Calculations on an unsupported (010) nanosheet comprising 2 cationic layers of orthorhombic Pca21-ZrO2 (polar c axis, 2 O replaced with F (2 F per O) on each face of a 27 Å² surface cell) with one-shot HSE06 on r2SCAN+rVV10 orbitals and geometries (remark: not checked against measurements; it may have no barrier to the lower form; only metastable; the k-mesh can miss a band edge) yield a mean electron affinity χ of the two faces, referenced to the bulk conduction band minimum of 5.04 eV.